First-principles data

When the gas-phase oxidative addition Rh(hfac)(CO)2 + SiH2Cl2 -> RhH(SiHCl2)(hfac)(CO)2 (hfac = hexafluoroacetylacetonate) (hfac: hexafluoroacetylacetonate) is calculated with ωB97M-V//ωB97X-D3(BJ) (remark: this method missed its lab check on transition metals' reaction enthalpies), the ΔrH(298 K) is -16.1 kJ/mol, the reaction Gibbs free energy (T = 100 °C, p = 1 bar) is 47.9 kJ/mol, the reaction Gibbs free energy (T = 200 °C, p = 1 bar) is 66.0 kJ/mol, the reaction Gibbs free energy (T = 300 °C, p = 1 bar) is 83.9 kJ/mol and the reaction Gibbs free energy (T = 400 °C, p = 1 bar) is 101.8 kJ/mol.
We ran DFT (r2SCAN) on Bi on Al's site in Ta2AlC in P63/mmc and found that its Bi magnetic moment is 0 μB, its defect relaxation volume is 7.8 Å3, its shortest bismuth-tantalum distance is 2.89 angstrom and its shortest bismuth-aluminum distance is 3.21 angstrom.
When gaseous TiPhCl3 (name: trichloro(phenyl)titanium) is calculated with G0W0@ωB97X-D3(BJ)//ωB97X-D3(BJ) (remark: not checked against measurements), the negative of the energy of occupied level 13 relative to vacuum, counted from the highest, degenerate levels grouped is 15.6 eV, the negative of the energy of occupied level 14 relative to vacuum, counted from the highest, degenerate levels grouped is 17.6 eV, the negative of the energy of occupied level 15 relative to vacuum, counted from the highest, degenerate levels grouped is 19.6 eV, the negative of the energy of occupied level 16 relative to vacuum, counted from the highest, degenerate levels grouped is 20.1 eV, the negative of the energy of occupied level 17 relative to vacuum, counted from the highest, degenerate levels grouped is 23.8 eV and the negative of the energy of occupied level 18 relative to vacuum, counted from the highest, degenerate levels grouped is 24.5 eV.
We ran HSE06//r²SCAN+rVV10 on the removal of one surface atom as Si(g) on initially bare 4H-SiC(11-20), after adsorbing 14.9 S per nm² (1.07 nm² cell) (remark: not checked against measurements; a rebuilt layer, which a real surface needn't reach; an upper bound) and found that its ΔE_removal at the most favorable site found, with any ligands drawn from the surface is 5.72 eV.
We ran HSE06 on r²SCAN geometries on a Zn atom (bonded to 4 O; 3.51 Å from the defect) at an O vacancy (charge +2; the missing O was bonded to 4 Zn; nearest metals Zn at 2.1 Å, Zn at 2.6 Å, Zn at 2.7 Å, Zn at 2.8 Å and Zn at 3.4 Å) in amorphous oxide of Ga and Zn in the atomic ratio 1:5 (remark: such values missed their lab check; a learned potential made the glass) and found that its ⁶⁷Zn quadrupolar coupling constant C_Q is 12.4 MHz.
We ran r²SCAN+rVV10//rev-vdW-DF2 on the reaction CH2CH* → CH2* + CH* on Al/Ru-terminated RuAl(110) (remark: the same calculation in rev-vdW-DF2 missed its lab check; the slab's lower magnetic state isn't used) and found that its transition-state energy relative to the adsorbed reactant is 0.96 eV.
When Zn interstitial near the interface of noncrystalline SiO2 on noncrystalline InGaZnO4 (model 2) (0.7 Å into the amorphous SiO2 from interface 1, bonded to 4 O at charge +2, bonded to 4 O at charge 0, Fermi level at the VBM of amorphous InGaZnO4, against hcp Zn) is calculated with hybrid DFT (HSE06) (remark: one site in one model; not converged with the cell's size; a hybrid's energy for a metal is a doubtful reference; not checked against measurements), the ΔEf, charge state +1 is -2.11 eV.
When vacancy-assisted Mn migration in niobium subnitride in P-31m, trigonal (on Nb's site, paired with a vacancy of Nb) is calculated with PBEsol on r²SCAN geometries, the local magnetic moment on Mn in the most stable configuration is 2.43 μB.
When an In atom (bonded to 5 O; 2.79 Å from the defect) at interstitial H (charge -1; as H on metal; nearest metals Zn at 1.7 Å, Ga at 1.9 Å, Ga at 2.8 Å, In at 2.8 Å and Zn at 2.9 Å) in amorphous In-Ga-Zn oxide (In:Ga:Zn = 1:3:6) is calculated with HSE06 on r²SCAN geometries (remark: such values missed their lab check, which had only other elements; a learned potential made the glass; usually not the lowest form at this charge), the nuclear quadrupole interaction constant C_Q(¹¹⁵In) is -108 MHz.
When gaseous WCl3Br (name: bromotrichlorotungsten) is calculated with G0W0@ωB97X-D3(BJ)//ωB97X-D3(BJ) (remark: not checked against measurements), the negative of the energy of occupied level 13 relative to vacuum, counted from the highest, degenerate levels grouped is 24.4 eV, the negative of the energy of occupied level 14 relative to vacuum, counted from the highest, degenerate levels grouped is 25.2 eV and the negative of the energy of occupied level 15 relative to vacuum, counted from the highest, degenerate levels grouped is 25.5 eV.
We ran DFT (r2SCAN) on the F-Na pair (FO–NaMg) in magnesium monoxide in Fm-3m, cubic (charge 0) (remark: such values missed their lab check, which had only other elements) and found that its Mg 2p core-electron binding energy shift ΔCEBE referenced to defect-free bulk (initial-state model, mean of 4 atoms at a distance of 2.4 Å from the defect centre) is 0.34 eV and its initial-state chemical shift of the magnesium 2p binding energy for one atom 3.2 Å from the centre of the defect, referenced to the perfect lattice is 0.34 eV.
When monoclinic (P21/c) ZrO2 with Sn on 6.25% of the cation sites (clamped to the polar phase's (111) plane at -2% biaxial strain, in its own lowest orientation, one quasi-random Zr30Sn2O64 cell) is calculated with DFT (r2SCAN) (remark: not checked against measurements; the monoclinic phase is strongly distorted), the direction-averaged clamped-strain static permittivity is 22.1, the static permittivity normal to the film at fixed strain, with its long axis at about 55° to the film's normal, its twofold axis at about 55° to the film's normal and the normal within its acute angle is 20.9, the one third of the trace of the optical dielectric tensor is 4.81, the lowest principal low-frequency permittivity at constant strain, electronic plus ionic is 16.2, the intermediate principal clamped static permittivity ε^S is 21.9 and the largest principal low-frequency dielectric constant, clamped (fixed strain) is 28.1.
When the reaction Br* + H* → HBr (ligand's removal by adsorbed hydrogen; following HBr → Br* + H*) on Pt(111) clean surface (1.07 nm² cell) is calculated with rev-vdW-DF2//r²SCAN+rVV10 (remark: not checked against measurements; its electronic state is in doubt; the products lie above the transition state; the saddle covers only part of the step; the saddle may be that of another motion), the activation barrier is 0.15 eV and the energetic span of the reaction path, desorption included (largest rise from any state to a later one) is 1.43 eV.
We ran HSE06 on r²SCAN geometries on an In atom (bonded to 6 O; 3.77 Å from the defect) at interstitial H (charge -1; as H on metal; nearest metals Zn at 1.7 Å, In at 1.8 Å, Zn at 2.8 Å, Ga at 3.1 Å and In at 3.2 Å) in amorphous oxide with a metal composition of In:Ga:Zn = 3:1:1 (remark: such values missed their lab check, which had only other elements; a learned potential made the glass; usually not the lowest form at this charge) and found that its nuclear quadrupole interaction constant C_Q(¹¹⁵In) is -131 MHz.
We ran DFT (r2SCAN) on an In atom (bonded to 6 O; 3.43 Å from the defect) at an O vacancy holding one H (charge +1; as H on metal; the missing O was bonded to 4 In; nearest metals In at 2.1 Å, In at 2.2 Å, In at 2.4 Å, In at 2.8 Å and Zn at 3.7 Å) in amorphous oxide of In and Zn in the atomic ratio 2:1 (remark: not checked against measurements; a learned potential made the glass; the structure isn't a minimum in HSE06; without the cell's charged background, about 0.2 eV higher per unit of positive charge; with the core hole its sign may differ) and found that its initial-state In 1s core-level shift (CLS) from the mean In binding energy in the defect-free film is 0.46 eV and its initial-state In 1s core-level shift (CLS) from the same atom's binding energy in the pristine structure is 0.10 eV.
When the reaction O-H* + GaMe3 → O-GaMe2* + CH4 (first ligand exchange) on hydroxylated monoclinic-phase HfO2(-111) at 2.3 terminal plus 2.3 bridging OH per nm² (1.31 nm² cell) is calculated with r²SCAN+rVV10 (remark: other bonds change too; charges from the smooth valence density), the Bader partial charge q of the H reaction center in the transition state is 0.49 e, the Bader partial charge q of the Ga reaction center in the transition state is 1.43 e and the Bader partial charge q of the C reaction center in the transition state is -0.45 e.